Computed values

Q: What does r2SCAN+rVV10 give for hexagonal 2H-MoS2 (P63/mmc) with Mo sites 4.17% occupied by Sn (7.7×10²⁰ dopants/cm³) (bulk layered crystal, periodic array of neutral dopants, at the undoped r2SCAN+rVV10 lattice, a competing form, site symmetry -6m2) (remark: not checked against measurements)?
A: The energy relative to the lowest-energy form with site symmetry mm2 is 0.03 eV, the mean radius R_1 of the first coordination shell of Sn is 2.528 Å, the Sn displacement from the substitutional site is 0.00 Å and the net magnetic moment per dopant is 1.98 μB.

Task: estimate the r2SCAN result for P-4m2 Si3Ge with 7.5×10²⁰ V atoms/cm³ occupying 2.08% of the Si positions (ordered alloy, periodic array of neutral dopants, site beside 2 Si and 2 Ge, at the undoped r2SCAN lattice, third-lowest competing form, moved to the site beside 4 Si, site symmetry -42m) (remark: not checked against measurements).
Answer: energy relative to the lowest-energy form with site symmetry mm2 0.21 eV, mean radius R_1 of the first coordination shell of V 2.434 Å, V displacement from the substitutional site 0.00 Å and net magnetic moment per dopant 1.13 μB